Calculated properties

According to GGA-PBEsol, the (101̄0) facet of hexagonal Mg₃Y₃PdCu₂ (P6̄2m, no. 189) (thickness t = 19.2 Å) has a specific surface energy of 1.25 J/m².

According to PET-OMat-S (machine-learned potential), the (110) facet of tetragonal Ta₅Ru (P4/mmm, no. 123) (thickness t = 6.8 Å) has a specific surface energy of 2.43 J/m².

At the PET-OMat-S (machine-learned potential) level, the (001) facet of monoclinic PtGeSb (P2₁/c, no. 14) (thickness t = 11.7 Å) shows a specific surface energy of 0.76 J/m².

According to TM, the (010) surface of Ag3SeF2 (Immm) (5.2 Å film) (remark: doubtful: it includes the strain energy of another functional's geometry) has a specific surface energy of 0.43 J/m².

According to r2SCAN+D3(BJ)-ATM, the (11-20) surface of YScCS (R3m) (8.9 Å film) has a specific surface energy of 1.96 J/m².

At the SevenNet-0 (machine-learned potential) level, the (001) facet of monoclinic Hf₂IrPd (C2/m, no. 12) (thickness t = 13.3 Å) shows a specific surface energy of 1.50 J/m².

At the TM level, the (001) facet of monoclinic Ba₄PbAt₄ (C2/m, no. 12) (thickness t = 10.6 Å) (remark: doubtful: it includes the strain energy of another functional's geometry) shows a specific surface energy of 0.13 J/m².

According to HSE, the (110) surface of LaUAs2 (P4/mmm) (8.8 Å film) (remark: doubtful: it includes the strain energy of another functional's geometry) has a specific surface energy of 0.57 J/m².

According to DFT-LDA, the (110) facet of cubic LaYAg₂ (Fm3̄m, no. 225) (thickness t = 13.0 Å) (remark: doubtful: it includes the strain energy of another functional's geometry) has a specific surface energy of 1.03 J/m².

At the DFT-LDA level, the (001) facet of antiferroelectric potassium cyanide (thickness t = 10.5 Å) shows a specific surface energy of 0.45 J/m².

According to HSE, the (001) facet of orthorhombic ZrIr (Cmcm, no. 63) (thickness t = 8.6 Å) (remark: doubtful: it includes the strain energy of another functional's geometry) has a specific surface energy of 2.27 J/m².

At the r²SCAN level, the (112̄0) facet of trigonal Cd₂HgS₃ (P3m1, no. 156) (thickness t = 4.1 Å) shows a specific surface energy of 0.32 J/m².

According to GGA-PBEsol, the (0001) surface of NiCu2 (P-3m1) (6.1 Å film) has a specific surface energy of 1.75 J/m².

At the HSE level, the (110) facet of tetragonal Ir₈Co (I4/mmm, no. 139) (thickness t = 11.4 Å) (remark: doubtful: it includes the strain energy of another functional's geometry) shows a specific surface energy of 3.25 J/m².

At the DFT-LDA level, the (110) facet of cubic TaRu₂Fe (Fm3̄m, no. 225) (thickness t = 8.6 Å) (remark: doubtful: it includes the strain energy of another functional's geometry) shows a specific surface energy of 3.08 J/m².

According to MS-B86bl, the (001) facet of tetragonal Pt₂Ni (I4₁/amd, no. 141) (thickness t = 22.8 Å) (remark: doubtful: it includes the strain energy of another functional's geometry) has a specific surface energy of 2.72 J/m².

At the HSE level, the (110) facet of monoclinic PbCO₂Cl (C2/m, no. 12) (thickness t = 12.4 Å) shows a specific surface energy of 0.12 J/m².

According to GGA-PBEsol, the (101̄0) facet of hexagonal Sc₂ZnAl₃ (P6₃/mmc, no. 194) (thickness t = 9.2 Å) has a specific surface energy of 1.50 J/m².

At the DFT-LDA level, the (100) surface of Rb5Cl4I (C2/m) (20.5 Å film) (remark: doubtful: it includes the strain energy of another functional's geometry) shows a specific surface energy of 0.27 J/m².

According to LDA+SOC, the (100) facet of tetragonal Co₃Pd (I4/mmm, no. 139) (thickness t = 3.6 Å) (remark: doubtful: it includes the strain energy of another functional's geometry) has a specific surface energy of 2.60 J/m².

According to r²SCAN, the (010) facet of monoclinic Al₂NP (Cm, no. 8) (thickness t = 6.9 Å) has a specific surface energy of 1.03 J/m².

At the HSE level, the (010) surface of Mg5CdS6 (C2/m) (11.1 Å film) shows a specific surface energy of 0.92 J/m².

According to GGA-PBEsol, the (110) facet of tetragonal Mg₄ZrZn₅ (P4/mmm, no. 123) (thickness t = 6.8 Å) has a specific surface energy of 1.04 J/m².

According to PET-MAD-S 1.6 (machine-learned potential), the (311) facet of L12 TiIr₃ (Pm3̄m, no. 221) (thickness t = 6.9 Å) has a specific surface energy of 3.28 J/m².